Simulation summary

Within r2SCAN+U, V$_2$TaO$_6$ (P1) is found to have a gap slope with pressure of -21.8 meV/GPa, a computed gap slope with log volume of 3.35 eV, a computed least direct gap slope with log volume of 3.40 eV, a log moment slope with log volume of 0.28 and a hydrostatic bulk modulus of 153 GPa.
RuScLa (P4/nmm) was studied in r2SCAN, where its unscreened plasma energy of free electrons equals 2.88 eV, its least unscreened plasma energy over polarisations equals 2.58 eV, its lowest plasmon equals 9.85 eV, its sunlight absorbed by an opaque piece equals 47 %, its daylight through a 10 nm film equals 21 % and its width of hyperbolic range equals 0.00 eV.
Within r2SCAN+rVV10, Ag2CdSnS4 (Pc) is found to have a bulk modulus of 59 GPa.
Within r2SCAN, LaAg (Cmcm) is found to have an interband ε2 (3 eV) of 7.6 and an interband ε2 (5 eV) of 3.8.
Within r2SCAN+U, CrTlFr$_2$F$_6$ (Fm$\bar{3}$m) is found to have a volume of 20 Å³ per atom.
Pd$_6$ZrMg$_5$ (Immm) was studied in r2SCAN, where its states at the Fermi level equals 0.43 per eV per atom.
Within r2SCAN, CoTiC (P$\bar{6}$2m) is found to have a mean Bader basin volume (Ti) of 8.2 Å³, a mean Bader basin volume (Co) of 10.1 Å³ and a mean Bader basin volume (C) of 10.4 Å³.
Within r2SCAN+rVV10, Bi$_2$RbCs$_2$Br$_9$ (P321) is found to have a formation energy of -1.4 eV per atom.
Sr3Al3Ge2SbO14 (P321) was studied in r2SCAN, where its electrons per atom (filled shells, Sb 5s) equals 0.7, its band centre from the valence band top (filled shells, Sb 5s) equals -7.45 eV, its electrons per atom (filled shells, Sb 5p) equals 1.1, its band centre from the valence band top (filled shells, Sb 5p) equals -4.18 eV, its electrons per atom (filled shells, O 2p) equals 5.2 and its band centre from the valence band top (filled shells, O 2p) equals -1.98 eV.
Ca4Pd2Ag3 (P-3m1) was studied in r2SCAN, where its width of hyperbolic range equals 0.00 eV and its mean interband ε2 from 800 to 2500 nm equals 32.
Within r2SCAN, AlCo$_3$Si$_5$ (C2/c) is found to have a mean Bader basin volume (Co) of 14.8 Å³, a mean Bader basin volume (Al) of 5.0 Å³ and a mean Bader basin volume (Si) of 13.3 Å³.
Within r2SCAN+rVV10, C$_8$H$_{18}$N$_{12}$ (P$\bar{1}$) is found to have a hole mass (at 7° from the normal to the bc plane) of 42 m_e.